DFT results

- free-standing 2H-MoTe₂ monolayer with N replacing one Te atom and a neighbouring Te atom missing from the same plane: dielectric-dependent range-separated hybrid r2SCAN (remark: a charge is only barely stable; such values missed their lab check) (1+/0) thermodynamic transition level above the valence band edge 0.11 eV, (1+/0) thermodynamic transition level below the conduction band edge 1.79 eV, absolute (+1/0) transition level (vacuum level = 0) -5.29 eV
- rhombohedral LaAlO3 (R-3c), Mg on Al's site, net spin 1 μB at charge 0 and 0 μB at charge -1: HSE06 hybrid DFT (0/1-) thermodynamic transition level above the valence band edge 0.30 eV, (0/1-) thermodynamic transition level below the conduction band edge 5.17 eV
- CaF₂ (calcium fluoride) (Fm3̄m), platinum interstitial defect: r2SCAN with HSE06 band edges (remark: a lower state may be missing; spin-orbit coupling matters here, and is left out; less sure for a partly filled d or f shell; an unsure finite-size correction; the host's gap may be too narrow) (2+/1+) thermodynamic transition level above the valence band edge 3.67 eV, (2+/1+) thermodynamic transition level below the conduction band edge 5.78 eV
- beta-silicon nitride (P6₃/m), pair made of an oxygen interstitial defect and an oxygen interstitial defect, net spin 0 μB at charge 0 and 1 μB at charge -1, in a metastable form at charge -1: r2SCAN meta-GGA (remark: this method missed its lab check) (0/1-) thermodynamic transition level above the valence band edge 1.54 eV, (0/1-) thermodynamic transition level below the conduction band edge 3.45 eV
- free-standing 2H-MoSe₂ monolayer containing C_Se next to V_Se in the opposite Se sublayer: r2SCAN+rVV10 + spin-orbit coupling (remark: such values missed their lab check) (1+/0) thermodynamic transition level above the valence band edge -0.30 eV, (1+/0) thermodynamic transition level below the conduction band edge 1.76 eV, absolute (+1/0) transition level (vacuum level = 0) -5.78 eV, (0/1-) thermodynamic transition level above the valence band edge 1.23 eV, (0/1-) thermodynamic transition level below the conduction band edge 0.23 eV, absolute (0/-1) transition level (vacuum level = 0) -4.25 eV
- Co substitutional at the Zr site of freestanding single-layer 1T-ZrS₂: HSE06 hybrid DFT (remark: the defect holds the carrier little better than the perfect sheet does; such values missed their lab check) (2+/1+) thermodynamic transition level above the valence band edge -0.16 eV, (2+/1+) thermodynamic transition level below the conduction band edge 2.21 eV, absolute (+2/+1) transition level (vacuum level = 0) -7.27 eV
- hexagonal La2O3 (P-3m1), Ni on La's site, net spin 2 μB at charge -1 and 1 μB at charge -2, in a metastable form at charge -1: r2SCAN meta-GGA (remark: it has rearranged away from the named sites; this method missed its lab check) (1-/2-) thermodynamic transition level above the valence band edge 2.51 eV, (1-/2-) thermodynamic transition level below the conduction band edge 1.72 eV
- extra Ir atom in ordinary-density amorphous SiO₂ built by bond switching, mean over cells' lowest sites: r2SCAN+rVV10 on r2SCAN geometries (remark: not checked against measurements; the glass is a bond-switching model; inside a band) (3+/2+) thermodynamic transition level above the valence band edge -1.07 eV
- cubic gallium arsenide, iridium substituting for gallium, net spin 0 μB at charge +2 and 1 μB at charge +1: HSE06 hybrid DFT (2+/1+) thermodynamic transition level above the valence band edge 0.11 eV, (2+/1+) thermodynamic transition level below the conduction band edge 1.24 eV
- paratellurite (tellurium dioxide), phosphorus substituting for oxygen: DD-RSH-CAM (remark: the host's gap may be too wide; this method missed its lab check) (3+/1+) thermodynamic transition level above the valence band edge 2.33 eV, (3+/1+) thermodynamic transition level below the conduction band edge 2.64 eV, (1+/0) thermodynamic transition level above the valence band edge 3.93 eV, (1+/0) thermodynamic transition level below the conduction band edge 1.04 eV
- 4H-silicon carbide, pair made of titanium substituting for silicon and beryllium substituting for silicon, on the hexagonal site of Si and the quasi-cubic site of Si, net spin 1 μB at charge -1 and 0 μB at charge -2: DD-r2SCAN (1-/2-) thermodynamic transition level above the valence band edge 1.23 eV, (1-/2-) thermodynamic transition level below the conduction band edge 2.27 eV
- C-type dysprosium oxide, gold substituting for dysprosium, on the 24d site with 6 O neighbours at a mean 2.28 Å: r2SCAN with HSE06 band edges (remark: spin-orbit coupling matters here, and is left out; less sure for a partly filled d or f shell; may be too deep; the host's gap may be too narrow) (0/2-) thermodynamic transition level above the valence band edge 2.74 eV, (0/2-) thermodynamic transition level below the conduction band edge 2.71 eV